DFT results

## Li4Ta3NbO12 [R3], (10-17) surface
DFT-r2SCAN results
specific surface energy: 1.32 J m-2

## ordered Hf0.75Zr0.25O2 [I-42m], (001) facet
DFT-r2SCAN results
specific surface energy: 1.40 J m-2

## Cd2CuBSe4 [I-4], (105) facet
DFT-r2SCAN results
specific surface energy: 0.49 J m-2

## ZnBaPF [P4/nmm], (102) facet
DFT-r2SCAN results
specific surface energy: 0.52 J m-2

## Zr3P [P42/n], (110) facet
DFT-r2SCAN results
specific surface energy: 1.82 J m-2

## Ag2CaGe2 [I4/mmm], (112) facet
DFT-r2SCAN results
specific surface energy: 0.80 J m-2

## murchisite (Cr5S6), (2-1-12) facet
DFT-r2SCAN results
specific surface energy: 0.75 J m-2

## D023-Ga3Zr, (116) facet
r2SCAN+rVV10 results
specific surface energy: 1.46 J m-2

## Au2Mg3 [I4/mmm], (110) facet
DFT-r2SCAN results
specific surface energy: 0.84 J m-2

## ZrNb2C2 [R-3m], (01-18) surface
DFT-r2SCAN results
specific surface energy: 2.34 J m-2

## Ge5Te6 [R-3m], (01-18) facet
r2SCAN+D4 results
remark: perhaps lowered by a distortion
specific surface energy: 0.29 J m-2

## ordered GaAs0.25P0.75 [P-43m], (100) facet
DFT-r2SCAN results
specific surface energy: 1.15 J m-2